Relaxed structures from a DFT study of interstitial H near the interface of amorphous HfO2 on monolayer WSe2

They can include metastable forms and reference structures, such as a clean host or a free molecule. Learned potentials proposed many of the starting structures, and made any amorphous part.

A periodic cell (H17Hf100O208Se64W32, charge +1), relaxed in HSE06+D3(BJ):
421
Lattice="13.1978 11.4296 0 -13.1978 11.4296 0 0 0 20.1295" pbc="T T T"
Se -6.228 14.941 1.547
Se -4.55 17.83 1.536
Se -2.876 3.513 1.567
Se 0.391 3.51 1.595
Se 3.651 3.491 1.621
Se -4.561 6.398 1.572
Se -1.25 6.376 1.577
Se 2.018 6.385 1.599
Se 5.288 6.381 1.565
Se -6.182 9.242 1.612
Se -2.898 9.24 1.595
Se 0.386 9.239 1.597
Se 3.647 9.279 1.61
Se 7.009 9.266 1.565
Se 10.318 9.251 1.578
Se -7.893 12.12 1.647
Se -4.554 12.08 1.561
Se -1.246 12.092 1.593
Se 2.018 12.083 1.621
Se 5.317 12.117 1.608
Se 8.664 12.094 1.557
Se 11.96 12.091 1.604
Se -2.878 14.938 1.555
Se 0.389 14.946 1.589
Se 3.655 14.927 1.616
Se 6.979 14.948 1.556
Se -1.236 17.806 1.581
Se 2.023 17.822 1.62
Se 5.295 17.817 1.593
Se 0.397 20.669 1.617
Se -9.544 9.275 1.662
Se -11.18 12.078 1.653
W -6.211 5.425 3.203
W -2.904 5.422 3.213
W 0.371 5.422 3.242
W 3.658 5.417 3.233
W -7.862 8.308 3.238
W -4.549 8.292 3.245
W -1.258 8.274 3.243
W 5.329 8.313 3.193
W 8.649 8.3 3.203
W -2.905 11.148 3.236
W 10.295 11.148 3.238
W -6.194 11.153 3.243
W 7.008 11.163 3.218
W -4.551 14.004 3.19
W -1.264 13.995 3.241
W 5.337 14.022 3.244
W 8.651 14.002 3.199
W 0.371 16.848 3.249
W 3.658 16.842 3.247
W -6.209 16.863 3.172
W -2.904 16.852 3.196
W -1.261 19.704 3.244
W -1.262 2.566 3.251
W 2.016 2.559 3.283
W 2.031 8.292 3.256
W -12.821 11.131 3.293
W 0.379 11.133 3.271
W -9.527 11.155 3.314
W 3.676 11.153 3.275
W -7.863 14.035 3.258
W 2.015 13.985 3.267
W 2.027 19.716 3.288
Se 5.342 6.396 4.808
Se -6.164 14.987 4.841
Se 7.026 14.962 4.85
Se -4.564 17.808 4.825
Se 5.335 17.808 4.837
Se -2.925 3.53 4.876
Se 0.362 3.536 4.913
Se 3.666 3.533 4.908
Se -4.561 6.363 4.859
Se -1.278 6.371 4.896
Se 2.014 6.377 4.885
Se -9.5 9.227 4.938
Se -6.202 9.245 4.897
Se -2.901 9.243 4.899
Se 0.38 9.223 4.915
Se 3.703 9.23 4.9
Se 6.991 9.244 4.852
Se 10.28 9.235 4.887
Se -7.821 12.135 4.923
Se -4.546 12.123 4.878
Se -1.273 12.1 4.908
Se 2.024 12.086 4.932
Se 5.372 12.121 4.9
Se 8.646 12.114 4.876
Se 11.916 12.101 4.92
Se 3.665 14.943 4.9
Se -2.927 14.963 4.864
Se 0.363 14.953 4.908
Se -1.288 17.795 4.894
Se 2.008 17.791 4.902
Se 0.365 20.647 4.935
Se -11.182 12.094 4.958
H 5.897 6.565 7.007
H -7.369 6.651 7.042
H 2.828 17.154 7.149
H 2.861 5.699 7.152
H -4.724 7.071 7.325
O -7.729 14.862 7.272
O 5.425 14.897 7.261
H -4.746 18.445 7.322
H 0.382 0.363 7.527
H 0.361 11.794 7.553
O 3.561 6.077 7.692
O 0.127 10.872 7.73
O 3.532 17.534 7.682
O 0.129 22.305 7.701
O 0.985 2.122 7.753
O -2.2 2.495 7.814
O 0.956 13.548 7.774
O -2.187 13.904 7.843
O -7.06 6.314 7.892
O 6.197 6.251 7.87
O -4.812 7.748 8.006
O 8.372 7.713 7.981
Hf -7.212 13.144 8.077
Hf 5.968 13.192 8.078
O -10.389 9.418 8.182
O 2.795 9.434 8.184
O -9.161 12.403 8.262
O 4.017 12.435 8.262
O -5.205 12.76 8.448
O 7.977 12.8 8.434
O -0.093 16.508 8.447
O -0.101 5.048 8.472
O 1.045 19.117 8.544
Hf -0.496 3.173 8.596
O 1.065 7.664 8.555
Hf -0.497 14.643 8.607
Hf 5.033 4.697 8.741
Hf 4.983 16.159 8.731
O -1.262 8.633 8.898
O -7.16 11.156 8.948
O 6.025 11.215 8.937
O -1.274 20.058 8.888
O -2.537 6.408 9.007
O -2.527 17.81 8.998
Hf 3.051 7.564 9.057
Hf 0.677 9.647 9.104
Hf -10.774 13.345 9.066
Hf 2.396 13.347 9.089
Hf 3.004 18.982 9.078
Hf 0.646 21.089 9.096
O 3.2 3.845 9.203
O 5.059 8.657 9.19
O 3.153 15.27 9.169
Hf -3.2 8.272 9.316
O -8.186 8.567 9.271
Hf -9.117 10.496 9.276
Hf 4.079 10.534 9.261
Hf -3.271 13.431 9.35
Hf 9.915 13.452 9.327
Hf -3.213 19.67 9.284
Hf 6.764 7.496 9.445
Hf -0.483 6.709 9.503
Hf -6.398 7.495 9.476
Hf -0.471 18.14 9.535
O -4.407 15.142 9.605
O 8.769 15.176 9.595
O -3.326 11.174 9.723
O 9.859 11.22 9.704
O -7.377 14.283 9.701
O 5.815 14.356 9.688
O 8.093 9.195 9.814
O -11.086 11.434 9.797
O 2.106 11.428 9.825
O -5.091 9.189 9.883
Hf -5.384 11.225 9.89
Hf 7.806 11.234 9.857
O 4.405 6.346 10.078
O 0.822 2.888 10.22
O 0.815 14.342 10.236
O -6.625 16.792 10.211
O 6.497 16.902 10.193
O 4.134 17.586 10.181
O -1.483 1.336 10.287
O -1.901 3.645 10.298
O -1.873 15.075 10.31
O -1.509 12.754 10.376
Hf -3.285 5.184 10.565
O 1.875 6.212 10.597
O 2.286 9.046 10.614
Hf -3.272 16.609 10.563
O 1.659 17.669 10.614
O 2.258 20.489 10.606
O -4.391 7.037 10.742
O -4.377 18.465 10.714
O -0.139 10.549 10.934
O -0.152 22.022 10.901
Hf -5.907 14.774 11.018
Hf 7.29 14.774 11.021
Hf 2.327 15.774 11.031
Hf 2.319 4.274 11.056
O -0.008 7.956 11.144
O -4.83 12.862 11.094
O 8.373 12.888 11.076
O -10.024 13.561 11.131
O 3.182 13.593 11.124
O -2.683 8.956 11.233
O -0.078 19.465 11.168
O -2.712 20.42 11.19
O -8.885 10.775 11.342
O 4.309 10.784 11.334
Hf 11.139 11.1 11.337
O -1.622 6.061 11.357
Hf -2.037 11.063 11.354
O -1.631 17.512 11.362
O 6.42 7.872 11.533
O -6.838 7.861 11.554
O -6.114 10.49 11.713
O 7.089 10.508 11.675
Hf -0.611 2.618 11.789
Hf 1.704 10.95 11.844
Hf -11.527 11.015 11.809
Hf -0.567 14.03 11.822
Hf 5.309 6.089 11.872
Hf 5.23 17.514 11.892
Hf 8.468 8.751 12.04
O -4.366 4.379 12.093
Hf 1.804 7.692 12.097
Hf -4.768 8.727 12.077
O -4.344 15.768 12.097
Hf 1.72 19.173 12.101
O 3.806 4.752 12.292
O -6.908 13.339 12.325
O 6.281 13.342 12.267
O 0.836 4.182 12.388
Hf -8.802 12.688 12.4
Hf 4.384 12.725 12.403
O 0.819 15.642 12.382
O 3.74 16.159 12.376
O 3.874 7.843 12.46
O 6.313 15.873 12.541
O 3.788 19.273 12.512
O 0.738 1.244 12.64
Hf -1.434 7.614 12.614
Hf 5.315 9.391 12.592
O 0.776 12.66 12.648
O -6.865 15.853 12.579
Hf -1.502 19.084 12.628
Hf -7.929 9.377 12.66
O 11.249 12.657 12.757
O -3.821 10.651 12.897
O 9.381 10.681 12.865
O -1.883 12.525 12.875
Hf -5.6 11.946 13.136
Hf 7.643 11.977 13.098
O 1.347 20.941 13.147
O 1.421 9.432 13.176
O -1.481 3.71 13.299
O -10.266 11.627 13.33
O 2.953 11.606 13.344
O -1.478 15.067 13.345
O 0.473 6.959 13.478
O 0.434 18.469 13.542
O -3.434 19.511 13.501
O -3.388 8.12 13.554
O -7.619 11.268 13.645
O 5.619 11.314 13.605
O -1.282 20.955 13.643
O -6.066 8.892 13.683
O 7.184 8.931 13.671
O -1.153 9.459 13.67
O -4.598 13.64 13.823
O 8.542 13.724 13.777
Hf -5.274 15.655 13.925
Hf 7.867 15.719 13.924
O 5.316 6.38 14.011
O 3.705 13.928 13.966
O -9.483 13.954 13.951
O 5.249 17.777 14.018
Hf -0.038 5.016 14.093
O -5.165 6.29 14.088
Hf -0.021 16.465 14.11
O -1.782 17.6 14.11
O -5.133 17.651 14.1
O -1.769 6.228 14.154
Hf -2.692 2.4 14.25
Hf -2.636 13.733 14.288
Hf 4.38 4.424 14.361
Hf -11.328 13.003 14.427
Hf 1.893 12.987 14.445
Hf 4.32 15.812 14.42
O 2.819 5.647 14.544
O 4.874 9.031 14.62
Hf -2.824 9.937 14.642
O 2.737 17.03 14.63
O -8.409 9.035 14.684
O 0.641 3.109 14.826
Hf 10.25 10.031 14.756
O 0.696 14.573 14.818
Hf 0.349 20.899 15.01
O -3.598 4.307 15.146
Hf -6.568 7.534 15.12
Hf 6.702 7.55 15.076
Hf 0.441 9.393 15.112
O -5.579 11.383 15.139
O 7.696 11.386 15.097
O 6.275 15.391 15.104
O -6.866 15.512 15.119
Hf -3.44 6.549 15.197
Hf 3.588 7.343 15.229
O -3.572 15.617 15.203
Hf -3.412 17.93 15.188
Hf 3.49 18.751 15.244
O 10.192 12.089 15.303
H -8.377 13.299 15.273
O -11.973 11.28 15.415
Hf 5.672 10.757 15.549
O 1.215 11.289 15.451
O -3.103 11.912 15.51
Hf -7.563 10.795 15.67
O 2.24 8.721 15.765
O 1.993 20.02 15.765
O -7.707 12.965 15.883
O -3.026 19.792 15.938
O -3.188 8.497 16.046
O 11.937 10.344 15.987
O -1.725 2.619 16.089
O -0.028 5.182 16.095
O -1.283 10.311 16.057
O -1.642 13.926 16.08
O -0.079 16.621 16.136
O 2.326 2.059 16.426
O -8.038 6.962 16.368
O 5.258 7.109 16.389
O -5.211 18.268 16.448
O 4.238 4.027 16.473
O -5.258 6.737 16.473
O -6.547 9.191 16.514
O 2.291 13.518 16.47
O 4.235 15.361 16.516
O -0.041 7.922 16.591
O 6.716 9.369 16.582
O 6.097 12.601 16.646
O 4.062 11.095 16.815
Hf 0.208 3.257 16.889
Hf -4.753 12.161 16.852
Hf 8.323 12.232 16.927
O -5.124 14.161 16.932
O 8.142 14.316 16.876
Hf 0.284 14.68 16.874
O -0.369 19.443 16.879
O 3.01 6.616 17.043
O -9.216 10.994 17
Hf -7.014 14.846 17.029
O -2.894 5.886 17.064
Hf 11.376 12.012 17.136
Hf 6.199 14.819 17.072
O -2.974 17.234 17.1
O 2.916 18.097 17.097
O 9.626 10.618 17.181
Hf -1.615 12.011 17.18
Hf -3.083 3.776 17.25
Hf -3.089 15.118 17.28
Hf -11.329 11.615 17.401
Hf 2.035 11.573 17.387
O 0.06 1.226 17.576
O -6.573 11.526 17.603
O 0.162 12.661 17.657
Hf -0.776 6.23 17.771
Hf 1.755 8.026 17.8
Hf 1.609 19.472 17.831
Hf -2.389 20.335 17.806
O -4.224 10.522 17.91
Hf -0.843 17.555 17.921
Hf 3.216 3.125 18.005
Hf -2.753 8.973 17.988
O -3.14 13.052 17.966
O 9.973 13.148 17.986
O -1.266 4.17 18.12
Hf 3.233 14.549 18.089
O -1.294 15.491 18.132
O 6.339 16.549 18.131
O -6.745 16.558 18.058
Hf 4.762 6.481 18.205
O 1.356 9.968 18.239
Hf 4.66 17.945 18.232
O 1.447 3.798 18.302
O 1.443 15.24 18.334
Hf -5.023 17.861 18.331
O 1.316 21.416 18.305
Hf -5.216 6.363 18.372
Hf -6.077 9.485 18.423
Hf 5.13 11.945 18.434
Hf 7.105 9.437 18.542
O 7.327 11.491 18.526
O -7.976 13.863 18.529
O 8.874 8.369 18.603
Hf -8.343 11.835 18.632
O 11.759 10.546 18.685
O -1.57 10.561 18.727
O 5.241 14.01 18.67
O 0.814 6.667 18.824
O -6.836 7.571 18.816
O -1.796 7.581 18.834
O -4.44 8.2 18.813
O -10.243 12.61 18.831
O 3.147 12.563 18.785
O -4.207 4.592 18.915
O 6.481 7.496 18.895
O 3.655 8.091 18.929
H -0.649 10.293 18.9
O -4.203 15.967 18.901
O 0.777 18.062 18.89
O -1.962 18.817 18.945
O 3.547 19.562 18.943
H -0.49 21.845 18.864
O 3.678 4.94 19.11
O 3.602 16.409 19.146
H 2.766 5.249 19.25
H 4.168 8.911 19.154
O 5.292 10.097 19.162
H 2.676 16.697 19.235
H -9.186 8.876 19.355
O -7.688 10.17 19.436
H -4.733 15.398 19.466
H 8.567 15.393 19.507

A periodic cell (H17Hf100O208Se64W32, net moment 1 μB), relaxed in HSE06+D3(BJ):
421
Lattice="13.1978 11.4296 0 -13.1978 11.4296 0 0 0 20.1295" pbc="T T T"
Se -4.524 6.428 1.544
Se -6.194 14.971 1.546
Se 7.002 14.971 1.548
Se -4.524 17.858 1.544
Se -2.848 3.54 1.558
Se 0.415 3.543 1.589
Se 3.68 3.521 1.613
Se -1.213 6.404 1.578
Se 2.047 6.417 1.606
Se 5.314 6.409 1.572
Se -9.525 9.305 1.621
Se -6.167 9.291 1.573
Se -2.858 9.278 1.576
Se 0.418 9.268 1.602
Se 3.674 9.308 1.622
Se 7.032 9.293 1.573
Se 10.34 9.278 1.576
Se -11.152 12.11 1.627
Se -7.856 12.141 1.612
Se -4.511 12.122 1.555
Se -1.215 12.124 1.595
Se 2.047 12.111 1.629
Se 5.342 12.142 1.615
Se 8.687 12.121 1.556
Se 11.983 12.123 1.594
Se 3.681 14.949 1.617
Se -2.847 14.969 1.559
Se 0.416 14.972 1.592
Se -1.212 17.834 1.579
Se 2.047 17.845 1.608
Se 5.313 17.836 1.573
Se 0.418 20.697 1.602
W -1.235 2.596 3.245
W 0.399 5.449 3.245
W 3.685 5.442 3.235
W -6.183 5.459 3.179
W -2.876 5.453 3.2
W -7.844 8.339 3.203
W -4.522 8.327 3.208
W -1.233 8.304 3.238
W 5.354 8.34 3.203
W 8.676 8.328 3.209
W -6.163 11.192 3.221
W -2.876 11.178 3.234
W 7.035 11.192 3.223
W 10.322 11.178 3.234
W -4.52 14.033 3.194
W -1.235 14.026 3.246
W 8.678 14.033 3.194
W -7.834 14.052 3.242
W 5.364 14.052 3.245
W -6.183 16.889 3.178
W -2.876 16.882 3.2
W 0.399 16.878 3.247
W 3.685 16.871 3.237
W -1.233 19.734 3.239
W 2.042 2.585 3.269
W 2.058 8.32 3.265
W -12.792 11.162 3.275
W -9.494 11.181 3.282
W 0.406 11.162 3.276
W 3.704 11.181 3.285
W 2.042 14.014 3.272
W 2.058 19.749 3.266
Se -4.537 6.405 4.831
Se 5.366 6.418 4.815
Se -6.145 15.007 4.839
Se 7.054 15.007 4.841
Se -4.537 17.835 4.83
Se 5.366 17.848 4.816
Se 3.694 3.549 4.895
Se -2.898 3.564 4.868
Se 0.393 3.558 4.91
Se -1.256 6.399 4.892
Se 2.041 6.4 4.888
Se 0.401 9.249 4.918
Se -9.468 9.258 4.911
Se -6.179 9.274 4.857
Se -2.886 9.266 4.885
Se 3.73 9.258 4.911
Se 7.019 9.274 4.859
Se 10.311 9.267 4.885
Se -11.147 12.117 4.936
Se -4.522 12.147 4.874
Se -1.248 12.128 4.911
Se 2.05 12.116 4.939
Se 8.677 12.148 4.875
Se 11.95 12.129 4.91
Se -7.797 12.154 4.903
Se 5.402 12.154 4.906
Se -2.899 14.994 4.869
Se 0.392 14.987 4.912
Se 3.694 14.979 4.899
Se -1.257 17.829 4.893
Se 2.04 17.83 4.89
Se 0.4 20.679 4.918
H -7.374 6.639 7.046
H 5.837 6.627 7.05
H 2.836 5.724 7.141
H 2.827 17.143 7.152
H -4.715 7.031 7.318
O -7.767 14.857 7.258
O 5.44 14.859 7.261
H -4.719 18.462 7.317
H 0.365 0.35 7.54
H 0.363 11.778 7.544
O 3.533 6.09 7.694
O 0.134 10.851 7.707
O 3.53 17.517 7.691
O 0.133 22.283 7.703
O 0.941 2.091 7.77
O -2.221 2.494 7.825
O 0.94 13.517 7.771
O -2.217 13.923 7.824
O -7.067 6.295 7.894
O 6.142 6.285 7.9
O -4.807 7.715 7.989
O 8.388 7.717 7.987
Hf -7.247 13.151 8.082
Hf 5.951 13.151 8.085
O -10.387 9.383 8.19
O 2.809 9.385 8.195
O -9.185 12.391 8.275
O 4.013 12.39 8.275
O -5.242 12.768 8.442
O 7.957 12.771 8.443
O -0.115 5.042 8.482
O -0.114 16.474 8.475
Hf -0.516 3.17 8.615
O 1.039 7.664 8.557
Hf -0.515 14.601 8.613
O 1.038 19.096 8.55
Hf 4.986 4.696 8.731
Hf 4.983 16.129 8.726
O -1.269 8.623 8.911
O -7.18 11.144 8.937
O 6.019 11.143 8.929
O -1.269 20.056 8.906
O -2.531 6.386 9.025
O -2.53 17.817 9.015
Hf 2.996 7.522 9.107
Hf 0.646 9.641 9.108
Hf -10.81 13.32 9.083
Hf 2.387 13.318 9.085
O 3.157 15.228 9.147
Hf 2.992 18.95 9.106
Hf 0.646 21.073 9.104
O 3.159 3.801 9.159
Hf -3.202 8.249 9.31
O -8.197 8.529 9.314
O 5.008 8.537 9.308
Hf -9.13 10.477 9.278
Hf 4.07 10.479 9.279
Hf -3.289 13.434 9.34
Hf 9.908 13.439 9.341
Hf -3.202 19.679 9.304
Hf -6.38 7.471 9.478
Hf 6.818 7.472 9.48
Hf -0.474 6.688 9.557
O -4.433 15.155 9.597
O 8.76 15.158 9.604
Hf -0.471 18.119 9.553
O -3.345 11.19 9.706
O 9.851 11.201 9.709
O -7.386 14.335 9.683
O 5.804 14.324 9.694
O -5.103 9.184 9.846
O 8.097 9.185 9.843
O -11.104 11.397 9.81
O 2.095 11.397 9.817
Hf -5.402 11.217 9.877
Hf 7.795 11.215 9.87
O 0.819 2.901 10.232
O 4.119 6.09 10.191
O 0.821 14.333 10.231
O -6.705 16.88 10.207
O 6.481 16.887 10.191
O 4.094 17.498 10.197
O -1.482 1.326 10.288
O -1.908 3.633 10.318
O -1.485 12.755 10.291
O -1.904 15.065 10.318
Hf -3.288 5.173 10.583
O 1.654 6.22 10.614
O 2.243 9.032 10.625
Hf -3.286 16.605 10.569
O 1.64 17.651 10.61
O 2.243 20.459 10.619
O -4.415 7.024 10.714
O -4.411 18.457 10.708
O -0.17 10.565 10.921
O -0.166 21.997 10.917
Hf 2.332 4.329 11.024
Hf -5.907 14.739 11.018
Hf 7.283 14.744 11.022
Hf 2.339 15.762 11.016
O -4.806 12.87 11.071
O 8.361 12.866 11.077
O -10.031 13.545 11.119
O 3.173 13.554 11.117
O -0.081 8.001 11.194
O -2.722 8.968 11.221
O -0.083 19.436 11.19
O -2.72 20.401 11.214
O -8.91 10.744 11.341
O 4.304 10.752 11.34
Hf -2.066 11.095 11.343
Hf 11.136 11.094 11.34
O -1.649 6.065 11.386
O -1.649 17.499 11.379
O -6.824 7.831 11.566
O 6.378 7.834 11.568
O -6.119 10.482 11.695
O 7.072 10.482 11.688
Hf -0.587 2.613 11.808
Hf -11.536 10.972 11.833
Hf 1.658 10.968 11.836
Hf -0.583 14.046 11.808
Hf 5.229 6.053 11.895
Hf 5.219 17.485 11.894
O -4.375 4.346 12.1
Hf 1.718 7.715 12.126
Hf -4.758 8.737 12.071
Hf 8.444 8.736 12.067
O -4.386 15.802 12.088
Hf 1.715 19.146 12.122
O -6.932 13.268 12.197
O 6.27 13.313 12.284
O 0.848 4.191 12.392
O 3.741 4.702 12.38
Hf -8.833 12.684 12.404
Hf 4.369 12.691 12.407
O 0.854 15.624 12.389
O 3.742 16.119 12.383
O 3.813 7.802 12.466
O 6.305 15.847 12.535
O 3.81 19.222 12.464
Hf -7.93 9.345 12.603
Hf 5.273 9.352 12.605
O -6.91 15.81 12.557
O 0.738 1.222 12.658
Hf -1.505 7.636 12.659
O 0.741 12.652 12.658
Hf -1.502 19.065 12.654
O -1.94 12.635 12.762
O 11.249 12.637 12.756
O -3.834 10.653 12.891
O 9.367 10.652 12.882
Hf -5.582 11.946 13.131
Hf 7.624 11.939 13.119
O 1.343 9.464 13.174
O 1.348 20.897 13.169
O -1.457 3.681 13.326
O -10.277 11.586 13.336
O 2.925 11.583 13.332
O -1.449 15.112 13.33
O -3.466 8.047 13.516
O -3.455 19.486 13.512
O 0.441 7.004 13.559
O -7.622 11.247 13.605
O 5.587 11.278 13.616
O 0.439 18.445 13.559
O -6.067 8.905 13.694
O 7.139 8.918 13.693
O -1.282 9.479 13.698
O -4.635 13.687 13.74
O -1.276 20.917 13.689
O 8.55 13.67 13.774
Hf 7.849 15.648 13.925
Hf -5.332 15.669 13.921
O 5.252 6.318 14.05
O -9.507 13.897 13.966
O 3.682 13.887 13.972
Hf -0.023 5.007 14.12
O -5.219 6.212 14.111
O -1.782 6.181 14.146
Hf -0.006 16.44 14.124
O -1.774 17.609 14.143
O -5.201 17.661 14.097
O 5.236 17.728 14.06
Hf -2.684 2.372 14.261
Hf -2.677 13.801 14.26
Hf 4.326 4.343 14.415
Hf 4.304 15.763 14.417
Hf -11.328 12.964 14.454
Hf 1.866 12.957 14.454
O 2.756 5.563 14.639
O -8.397 8.975 14.637
O 4.808 8.986 14.637
H -6.909 13.304 14.551
O 2.723 16.991 14.629
O 0.653 3.098 14.839
Hf -2.958 10.013 14.784
Hf 10.249 10.011 14.775
O 0.657 14.527 14.84
O -3.604 4.239 15.14
Hf -6.569 7.523 15.091
Hf 6.641 7.531 15.091
Hf 0.342 9.403 15.082
O -5.51 11.322 15.114
O 7.677 11.353 15.107
O 6.255 15.293 15.085
O -6.911 15.394 15.13
O -3.6 15.669 15.141
Hf 0.346 20.837 15.075
Hf -3.458 6.485 15.169
Hf -3.445 17.919 15.171
Hf 3.517 7.275 15.271
O -3.005 12.066 15.315
O 10.2 12.061 15.31
Hf 3.503 18.694 15.272
O -11.966 11.237 15.443
O 1.231 11.235 15.446
Hf -7.574 10.719 15.561
Hf 5.628 10.731 15.561
O 2.057 8.566 15.775
O 2.05 19.993 15.778
O -3.025 19.772 15.948
O -3.022 8.338 15.951
O -1.272 10.319 16.026
O -1.269 21.743 16.026
O -1.712 2.579 16.109
O -0.067 5.169 16.141
O -1.71 14.007 16.112
O -0.067 16.598 16.146
O -5.246 6.859 16.446
O -8.002 7.074 16.418
O 5.208 7.076 16.419
O -5.241 18.275 16.446
O 2.28 2.069 16.467
O 4.252 3.919 16.516
O 2.279 13.501 16.47
O 4.24 15.376 16.521
O -6.541 9.343 16.609
O 6.672 9.35 16.602
O 6.074 12.557 16.648
O -7.113 12.541 16.668
O -0.291 8.009 16.823
O -9.178 11.071 16.815
O 4.019 11.073 16.816
O -0.302 19.439 16.833
Hf 0.231 3.209 16.901
Hf -4.895 12.185 16.944
Hf 8.306 12.193 16.934
O -5.067 14.264 16.883
O 8.132 14.271 16.882
Hf 0.231 14.637 16.903
O -3.013 5.815 17.095
O 2.972 6.601 17.106
Hf 11.391 11.994 17.148
Hf -6.986 14.836 17.109
Hf 6.202 14.815 17.078
O -3.001 17.244 17.092
O 2.96 18.021 17.105
O -3.587 10.591 17.181
O 9.612 10.595 17.181
Hf -1.806 11.993 17.152
Hf -3.11 3.708 17.274
Hf -3.108 15.135 17.275
Hf -11.25 11.582 17.406
Hf 1.948 11.584 17.409
O 0.08 1.182 17.595
O 0.079 12.611 17.599
Hf 1.683 8.007 17.837
Hf -2.422 8.902 17.815
Hf 1.68 19.433 17.842
Hf -2.405 20.334 17.809
Hf -0.821 6.124 17.891
Hf -0.825 17.55 17.898
O -3.237 13.1 18.005
O 9.963 13.102 18.001
O 6.453 16.564 18.045
Hf 3.219 3.107 18.072
Hf 3.215 14.54 18.075
O -6.746 16.573 18.075
O -1.297 4.096 18.162
O -1.299 15.521 18.166
Hf 4.738 17.907 18.247
O 1.43 3.767 18.349
Hf -5.034 6.422 18.323
Hf 4.741 6.495 18.254
O 1.382 9.953 18.299
Hf -5.026 17.864 18.328
O 1.384 21.381 18.298
Hf -8.109 11.923 18.43
Hf 5.089 11.928 18.422
O 1.425 15.196 18.355
O 7.314 11.478 18.541
O -4.338 8.363 18.62
O 8.867 8.37 18.615
Hf -6.128 9.419 18.564
Hf 7.083 9.432 18.557
O -5.88 11.462 18.555
O -1.451 10.529 18.709
O 11.753 10.533 18.708
O -7.966 13.997 18.67
O 5.229 14 18.659
O -10.078 12.558 18.78
O 3.12 12.56 18.782
O -4.201 4.567 18.939
O 0.795 6.616 18.874
O -1.932 7.392 18.924
O -6.736 7.482 18.925
O 6.471 7.498 18.921
H -0.505 10.398 18.893
O -4.197 16.003 18.936
O 0.792 18.046 18.882
O -1.937 18.822 18.925
H -0.499 21.834 18.891
O 3.606 8.096 18.955
O 3.603 19.512 18.952
O 3.64 4.961 19.134
O 3.633 16.387 19.144
H 2.72 5.27 19.22
H -9.096 8.909 19.172
H 4.107 8.923 19.172
O -7.937 10.087 19.179
O 5.271 10.094 19.174
H 2.714 16.698 19.234
H -4.71 15.431 19.515
H 8.477 15.419 19.505
